Calculated properties

Calculations on the (011) surface of VAu2 [Immm] (ending in V over Au and, on the other side, ending in Au over Au) with r2SCAN yield an average surface energy of 1.75 J/m2 and a mean tensile surface stress τ (in-plane average) of 0.7 N/m. Calculations on the (100) surface of ScRuPdGa [F-43m] (ending in RuPd over ScGa and, on the other side, ending in ScGa over RuPd) with r2SCAN yield an average surface energy of 2.10 J/m2 and a mean tensile surface stress τ (in-plane average) of 2.5 N/m. With r2SCAN+rVV10, we obtain for Zn2HgTe3 (101) [#9] (Te termination above HgZn2Te) an average surface energy of 0.37 J/m2 and a mean tensile surface stress τ (in-plane average) of 0.3 N/m. Calculations on the (001) surface of LaNi2B2C [I4/mmm] (ending in B over 2 Ni and, on the other side, ending in LaC over B) with r2SCAN yield an average surface energy of 1.84 J/m2 and a mean tensile surface stress τ (in-plane average) of 2.6 N/m. With r2SCAN, we obtain for monoclinic Na2CO3 (110) (a half layer of Na termination above O) an average surface energy of 0.49 J/m2 and a mean tensile surface stress τ (in-plane average) of 0.1 N/m. Calculations on the (10-10) surface of ZrRu6P4 [P-6m2] (ending in half a plane of Ru over 2 P and, on the other side, ending in half a plane of Ru over 2 Ru) with r2SCAN yield an average surface energy of 2.33 J/m2 and a mean tensile surface stress τ (in-plane average) of 1.7 N/m. With r2SCAN, we obtain for InLu2 (0001) [#194] (LuIn termination above Lu and, on the other side, Lu termination above LuIn) an average surface energy of 1.28 J/m2 and a mean tensile surface stress τ (in-plane average) of 1.1 N/m. With r2SCAN, we obtain for 4H-RhBaO3 (0001) [#194] (Rh termination above BaO3 and, on the other side, BaO3 termination above Rh) an average surface energy of 1.12 J/m2 and a mean tensile surface stress τ (in-plane average) of -0.2 N/m. With r2SCAN+U, we obtain for the (110) surface of MnTi2O4 [I41/a] (ending in O over Ti2O2 and, on the other side, ending in Mn over O) an average surface energy of 1.24 J/m2 and a mean tensile surface stress τ (in-plane average) of 1.1 N/m. With r2SCAN, we obtain for the (100) surface of Zr8Co2N [C2/m] (ending in Zr over N and, on the other side, ending in Zr over Zr and Co) an average surface energy of 1.76 J/m2 and a mean tensile surface stress τ (in-plane average) of 1.0 N/m. Calculations on BiSr2GeS5 (132) [#36] (GeS termination above Bi and, on the other side, SrBiS termination above S) with r2SCAN+rVV10 yield an average surface energy of 0.54 J/m2 and a mean tensile surface stress τ (in-plane average) of 0.4 N/m. Calculations on ZnZrSc2N (101) [#123] (ScZnN termination above ScZr and, on the other side, ScZr termination above ScZnN) with r2SCAN yield an average surface energy of 2.09 J/m2 and a mean tensile surface stress τ (in-plane average) of 1.5 N/m. Calculations on Ni5Co (001) [#123] (Ni termination above Ni, Ni and Co and, on the other side, Ni termination above Ni and Co) with r2SCAN yield an average surface energy of 2.60 J/m2 and a mean tensile surface stress τ (in-plane average) of 2.5 N/m. With r2SCAN+rVV10, we obtain for ordered SnTe0.5Se1.5 (20-1) [#6] (Se termination above Sn and Se and, on the other side, Se termination above Sn and Te) an average surface energy of 0.27 J/m2 and a mean tensile surface stress τ (in-plane average) of 0.3 N/m. Calculations on Pt3Ni3Mn2 (001) [#47] (MnPt termination above 2 Ni and, on the other side, NiPt termination above MnPt) with r2SCAN yield an average surface energy of 2.16 J/m2 and a mean tensile surface stress τ (in-plane average) of 2.1 N/m. Calculations on the (110) surface of Cu2ZnGeTe3S [Cm] (ending in half a plane of Zn over Te) with r2SCAN+rVV10 yield an average surface energy of 0.56 J/m2 and a mean tensile surface stress τ (in-plane average) of 0.1 N/m.